WC predicts that Ag1 Au6 Cu1 Sc4 (I4mm, No. 107) (remark: doubtful: it includes the strain energy of another functional's geometry) has a heat of formation of -0.70 eV atom⁻¹.
DFT (r2SCAN) gives LaCuOTe (P4/nmm) a heat of formation of -2.08 eV atom⁻¹.
DFT (r2SCAN) gives Ti2RuSi2 (Immm) a heat of formation of -0.77 eV atom⁻¹.
DFT (LDA) predicts that Ge1 Mo1 Si1 (C2/m, No. 12) (remark: doubtful: it includes the strain energy of another functional's geometry) has a heat of formation of -0.38 eV atom⁻¹.
hybrid DFT (HSE06) predicts that O6 Si2 Sn1 (Ima2, No. 46) has a heat of formation of -2.38 eV atom⁻¹.
DFT (r2SCAN) gives Au2 Ca1 Ge1 Ti1 (I$\bar{4}$m2, No. 119) a heat of formation of -0.54 eV atom⁻¹.
DFT (r2SCAN) predicts that BaScO2F (P4/mmm) has a heat of formation of -3.72 eV atom⁻¹.
DFT (r2SCAN) gives As1 Ga6 N4 P1 (P3m1, No. 156) a heat of formation of -0.31 eV atom⁻¹.
DFT (r2SCAN) gives Mo1 N3 Sc1 (Ama2, No. 40) a heat of formation of -0.99 eV atom⁻¹.
MACE-MPA-0 (machine-learned potential) predicts that ordered Sr$_{0.5}$Ba$_{0.5}$Br (R$\bar{3}$m, No. 166) (remark: doubtful: it relaxed to a cell whose proportions differ from the given one's by over 8%) has a heat of formation of -1.60 eV atom⁻¹.
DFT (r2SCAN) predicts that ordered Ga$_{0.4}$Al$_{0.6}$P (Imm2, No. 44) has a heat of formation of -0.65 eV atom⁻¹.
DFT-PBEsol predicts that ordered Fe$_{2}$Al$_{0.5}$Ga$_{0.5}$B$_{2}$ (C2/m, No. 12) (remark: doubtful: it relaxed to a cell whose proportions differ from the given one's by over 8%) has a heat of formation of -0.39 eV atom⁻¹.
DFT-PBEsol gives Au2 Cu2 In2 Pd1 Pt1 (C222, No. 21) a heat of formation of -0.24 eV atom⁻¹.
DFT (r2SCAN) predicts that Ag1 Mg1 Zn1 (Imma, No. 74) has a heat of formation of -0.17 eV atom⁻¹.
hybrid DFT (HSE06) predicts that Pb1 S2 Sn1 (R$\bar{3}$m, No. 166) has a heat of formation of -0.46 eV atom⁻¹.
DFT (r2SCAN) gives Sr2Ca2Zn2Bi3As (Cm) a heat of formation of -0.92 eV atom⁻¹.
optB86b-vdW predicts that Ta3Nb4 (I4/mmm) (remark: doubtful: it includes the strain energy of another functional's geometry) has a heat of formation of 0.00 eV atom⁻¹.
DFT (r2SCAN) predicts that Rh3 Ta1 (P6$_{3}$/mmc, No. 194) has a heat of formation of -0.62 eV atom⁻¹.
BLYP gives BaSrZnTeO6 (Cm) a heat of formation of -2.01 eV atom⁻¹.
hybrid DFT (HSE06) predicts that strontium digallide (I4$_{1}$/amd, No. 141) (remark: doubtful: it includes the strain energy of another functional's geometry) has a heat of formation of -0.49 eV atom⁻¹.
LAK predicts that Mg2AuN (R3m) (remark: doubtful: it includes the strain energy of another functional's geometry) has a heat of formation of -0.65 eV atom⁻¹.
PBEsol+D3(BJ) predicts that Hg1 S4 Sb2 (C2/m, No. 12) (remark: doubtful: it includes the strain energy of another functional's geometry) has a heat of formation of -0.34 eV atom⁻¹.
r2SCAN+SOC gives C6 Mo3 Ti1 V2 (P3m1, No. 156) a heat of formation of -0.33 eV atom⁻¹.
DFT-PBEsol gives Ca2 Pd1 Si1 (Amm2, No. 38) a heat of formation of -0.62 eV atom⁻¹.